First-principles data

r2SCAN+U run on Ti2V4O9 (space group P-3c1, trigonal) finished: bulk modulus = 209 GPa
r2SCAN+U run on TlCuO (space group I41/a, tetragonal) finished: bulk modulus = 20 GPa
DFT-r2SCAN run on Ni3GaTeSe (space group P63mc, hexagonal) finished: bulk modulus = 46 GPa
DFT-r2SCAN run on Sr3YO4 (space group I4/mmm, tetragonal) finished: bulk modulus = 108 GPa
DFT-r2SCAN run on MAX-phase Ta2GaC finished: bulk modulus = 211 GPa
DFT-r2SCAN run on IrAlGe (space group P4mm, tetragonal) finished: bulk modulus = 155 GPa
r2SCAN+rVV10 run on Sr2AuSb (space group Fm-3m) finished: bulk modulus = 43 GPa
DFT-PBEsol run on PdScO2 (space group R-3m, rhombohedral) finished: bulk modulus = 158 GPa
DFT-r2SCAN run on UTe7O24 (space group R-3, rhombohedral) finished: bulk modulus = 96 GPa
r2SCAN+rVV10 run on In4GeAs3 (space group I-42m, tetragonal) finished: bulk modulus = 56 GPa
DFT-r2SCAN run on LaIr2BeSi (space group I4mm, tetragonal) finished: bulk modulus = 120 GPa
DFT-r2SCAN run on TiSn9O20 (space group C2/m, monoclinic) finished: bulk modulus = 210 GPa
r2SCAN+U run on VWO4 (space group P-1, triclinic) finished: bulk modulus = 220 GPa
r2SCAN+rVV10 run on NiGeS (space group Pca21, orthorhombic) finished: bulk modulus = 130 GPa
DFT-r2SCAN run on PtCu6Au (space group Fm-3m) finished: bulk modulus = 177 GPa
DFT-r2SCAN run on Al4B9 (space group R-3m, rhombohedral) finished: bulk modulus = 195 GPa
DFT-r2SCAN run on Cs4ZnGa2SnTe8 (space group P2) finished: bulk modulus = 11 GPa
DFT-r2SCAN run on MoGeSi (space group P4/nmm, tetragonal) finished: bulk modulus = 185 GPa
DFT-PBEsol run on TiTc2Sb (space group Fm-3m, cubic) finished: bulk modulus = 232 GPa
DFT-r2SCAN run on Li3YN2 (space group Ia-3, cubic) finished: bulk modulus = 86 GPa
DFT-r2SCAN run on P4Se3 (space group R3m, rhombohedral) finished: bulk modulus = 5 GPa
DFT-r2SCAN run on LaAl3O6 (space group C2/m, monoclinic) finished: bulk modulus = 154 GPa
DFT-r2SCAN run on RaNiO3 (space group P63/mmc) finished: bulk modulus = 95 GPa
DFT-r2SCAN run on Hf6Co2O (space group C2/m, monoclinic) finished: bulk modulus = 145 GPa